Simulation summary

We ran CHGNet 0.3.0 (machine-learned potential) on Al2BAs3 (P3m1) and found that its atomic volume is 19.8 Å³ per atom.
When Nb5V2C3N4 (Imm2) ((001)-plane biaxial strain: +2.4%) is calculated with DFT (PBEsol), the atomic volume is 10.5 Å³ per atom.
When Ba2PbHf3O9 (P4/mmm) is calculated with DFT-LDA, the computed electronic band gap is 3.27 eV.
When BaSrMg4As4 (P-3m1) is calculated with DFT (PBE), the enthalpy of formation is -0.96 eV atom⁻¹.